A gold interstitial (Au_i) in beta-N4Si3 [P63/m] (in its lowest form at each charge) was studied in DD-r²SCAN (remark: the supercell may bias an open shell's anisotropy; not checked against measurements), where its formation energy sensitivity to equibiaxial tensile strain in the (001) plane for the defect with charge 0, ∂E_form/∂ε equals -201 meV/% and its slope of defect formation energy vs. axial tensile strain, uniaxial stress in the [100] direction, q = 0 equals -58 meV/%.
A platinum interstitial (Pt_i) in alpha-quartz O2Si (in its lowest form at each charge) was studied in r2SCAN (remark: the supercell may bias an open shell's anisotropy; not checked against measurements), where its dE_f/dε_∥ ((001) biaxial strain, tension positive, charge state +1, EF = E_VBM) equals -77 meV/%, its dE_f/dε for uniaxial stress ∥ [100] (ε > 0 in tension, q = +1, EF = E_VBM, min. over orientations) equals -47 meV/% and its formation energy change per unit tensile strain under [100] uniaxial stress, highest value over orientations, q = +1, EF at the valence band maximum equals -8 meV/%.
Within DD-r²SCAN, a cobalt dopant on a hafnium site (Co_Hf) in m-HfO2 (in its lowest form at each charge) (remark: the supercell may bias an open shell's anisotropy; not checked against measurements) is found to have a dE_f/dε_∥ ((001) biaxial strain, tension positive, charge state -2, EF = E_VBM) of -60 meV/% and a strain sensitivity of the charged-state formation energy at the VBM, q = -2, uniaxial tensile stress along [100], signed per unit tensile strain of -101 meV/%.
Within DD-r²SCAN, Ni on Al's site in α-Al2O3 [R-3c] (in its lowest form at each charge) (remark: the supercell may bias an open shell's anisotropy; not checked against measurements) is found to have a dE_f/dε_∥ ((001) biaxial strain, tension positive, charge state -1, EF = E_VBM) of -219 meV/% and a strain sensitivity of the charged-state formation energy at the VBM, q = -1, uniaxial tensile stress along [100], signed per unit tensile strain of -77 meV/%.